compound	case	functional	remark	result
InGaZnO4 in the amorphous phase	Ga atom (bonded to 4 O; 2.44 Å from the defect) at interstitial H (charge -1; as a hydroxyl; nearest metals Ga at 2.4 Å, In at 2.5 Å, In at 2.7 Å, In at 2.9 Å and In at 3.1 Å)	HSE06 on r2SCAN geometries	such values missed their lab check; a learned potential made the glass; metals trap two of the electrons, and in HSE06 such forms are almost never as stable as charge +1; includes a lasting rearrangement of the glass	quadrupole interaction constant C_Q of the ⁷¹Ga nucleus 21.8 MHz
In-Ga-Zn oxide (amorphous, 1:3:2 metal atomic ratio)	Ga atom (bonded to 4 O; 3.93 Å from the defect) at interstitial H (charge -1; as H on metal; nearest metals Zn at 1.8 Å, In at 1.8 Å, Ga at 2.6 Å, Zn at 2.9 Å and Zn at 3.0 Å)	LAK on r2SCAN geometries	such values missed their lab check; a learned potential made the glass; usually not the lowest form at this charge; the sign means little, as η is near 1	quadrupole interaction constant C_Q of the ⁷¹Ga nucleus 9.2 MHz
Ga2O3 in the amorphous phase	Ga atom (bonded to 5 O; 2.28 Å from the defect) at interstitial H (charge -1; as H on metal; nearest metals Ga at 1.6 Å, Ga at 2.3 Å, Ga at 2.6 Å, Ga at 2.7 Å and Ga at 3.1 Å)	r²SCAN	such values missed their lab check; a learned potential made the glass; usually not the lowest form at this charge; includes a lasting rearrangement of the glass	quadrupole interaction constant C_Q of the ⁷¹Ga nucleus -15.9 MHz; EFG asymmetry parameter η 0.73
amorphous In-Ga-Zn oxide (In:Ga:Zn = 2:2:1)	Ga atom (bonded to 5 O; 3.36 Å from the defect) at interstitial H (charge -1; as H on metal; nearest metals Zn at 1.6 Å, In at 1.9 Å, In at 3.0 Å, Zn at 3.3 Å and Zn at 3.3 Å)	HSE06 on r2SCAN geometries	such values missed their lab check; a learned potential made the glass; usually not the lowest form at this charge; includes a lasting rearrangement of the glass	quadrupole interaction constant C_Q of the ⁷¹Ga nucleus 14.0 MHz
amorphous InGaO_x (In/Ga = 1/5)	Ga atom (bonded to 5 O at 1.82 to 2.13 Å), no defects, quench #1	HSE06 on r2SCAN geometries	such values missed their lab check; a learned potential made the glass	quadrupole interaction constant C_Q of the ⁷¹Ga nucleus 13.9 MHz
In-Ga-Zn oxide (amorphous, 4:1:1 metal atomic ratio)	Ga atom (bonded to 4 O; 2.99 Å from the defect) at an O vacancy holding two H (charge 0; as two H on metals; the missing O was bonded to 2 In, 1 Ga and 1 Zn; nearest metals Ga at 2.0 Å, In at 2.4 Å, Zn at 2.4 Å, In at 2.5 Å and In at 3.2 Å)	r²SCAN	such values missed their lab check; a learned potential made the glass	quadrupole interaction constant C_Q of the ⁷¹Ga nucleus 14.4 MHz; EFG asymmetry parameter η 0.71
amorphous GaZnO_x (Ga/Zn = 1/1)	Ga atom (bonded to 4 O; 3.73 Å from the defect) at interstitial H (charge -1; as a hydroxyl; nearest metals Ga at 2.2 Å, Ga at 2.4 Å, Zn at 2.4 Å, Zn at 2.6 Å and Zn at 2.7 Å)	LAK on r2SCAN geometries	such values missed their lab check; a learned potential made the glass; metals trap two of the electrons, and in HSE06 such forms are almost never as stable as charge +1; includes a lasting rearrangement of the glass	quadrupole interaction constant C_Q of the ⁷¹Ga nucleus 20.1 MHz
amorphous In-Ga-Zn oxide (In:Ga:Zn = 1:2:1)	Ga atom (bonded to 4 O at 1.83 to 1.91 Å) (the lower in coupling of 2 such), defect-free, quenched sample 3	HSE06 on r2SCAN geometries	such values missed their lab check; a learned potential made the glass	quadrupole interaction constant C_Q of the ⁷¹Ga nucleus 19.7 MHz
In-Ga-Zn oxide (amorphous, 2:3:1 metal atomic ratio)	Ga atom (bonded to 5 O at 1.80 to 2.16 Å), no defects, quench #1	HSE06 on r2SCAN geometries	such values missed their lab check; a learned potential made the glass	quadrupole interaction constant C_Q of the ⁷¹Ga nucleus -12.6 MHz
amorphous In-Ga oxide (In:Ga = 1:2)	Ga atom (bonded to 4 O at 1.81 to 1.87 Å), defect-free, quenched sample 2	r2SCAN with semicore states	such values missed their lab check; a learned potential made the glass	quadrupole interaction constant C_Q of the ⁷¹Ga nucleus 17.4 MHz
amorphous InGaO_x (In/Ga = 2/1)	Ga atom (bonded to 5 O; 2.57 Å from the defect) at interstitial H (charge +1; as a hydroxyl; nearest metals Ga at 2.5 Å, Ga at 2.6 Å, Ga at 2.6 Å, In at 2.8 Å and In at 2.9 Å)	HSE06 on r2SCAN geometries	such values missed their lab check; a learned potential made the glass	quadrupole interaction constant C_Q of the ⁷¹Ga nucleus -5.2 MHz
amorphous InGaO_x (In/Ga = 1/1)	Ga atom (bonded to 4 O; 2.85 Å from the defect) at an O vacancy (charge +2; the missing O was bonded to 1 In and 2 Ga; nearest metals Ga at 1.8 Å, In at 2.3 Å, Ga at 2.7 Å, Ga at 2.8 Å and In at 3.2 Å)	LAK on r2SCAN geometries	such values missed their lab check; a learned potential made the glass; includes a lasting rearrangement of the glass	quadrupole interaction constant C_Q of the ⁷¹Ga nucleus -16.1 MHz
amorphous GaZnO_x (Ga/Zn = 5/1)	Ga atom (bonded to 5 O; 3.21 Å from the defect) at an O vacancy (charge 0; the missing O was bonded to 3 Ga; nearest metals Ga at 1.4 Å, Ga at 1.5 Å, Ga at 2.1 Å, Ga at 3.2 Å and Ga at 3.3 Å)	HSE06 on r2SCAN geometries	such values missed their lab check; a learned potential made the glass	quadrupole interaction constant C_Q of the ⁷¹Ga nucleus 22.6 MHz
amorphous InGaO_x (In/Ga = 3/1)	Ga atom (bonded to 4 O; 3.33 Å from the defect) at an O vacancy (charge 0; the missing O was bonded to 2 In and 2 Ga; nearest metals Ga at 1.8 Å, In at 1.9 Å, Ga at 2.2 Å, In at 2.7 Å and Ga at 3.3 Å)	HSE06 on r2SCAN geometries	such values missed their lab check; a learned potential made the glass; it may ionize in a larger cell	quadrupole interaction constant C_Q of the ⁷¹Ga nucleus -10.8 MHz
In-Ga-Zn oxide (amorphous, 2:1:1 metal atomic ratio)	Ga atom (bonded to 5 O at 1.86 to 2.33 Å), no defects, quench #6	r2SCAN with semicore states	such values missed their lab check; a learned potential made the glass	quadrupole interaction constant C_Q of the ⁷¹Ga nucleus 25.3 MHz
amorphous In-Ga-Zn oxide (In:Ga:Zn = 3:2:1)	Ga atom (bonded to 4 O; to 5 O without the defect; 2.38 Å from the defect) at an O vacancy holding one H (charge +1; as H on metal; the missing O was bonded to 2 In and 2 Ga; nearest metals Ga at 2.1 Å, In at 2.2 Å, In at 2.2 Å, Ga at 2.4 Å and In at 3.5 Å)	HSE06 on r2SCAN geometries	such values missed their lab check; a learned potential made the glass	quadrupole interaction constant C_Q of the ⁷¹Ga nucleus 27.9 MHz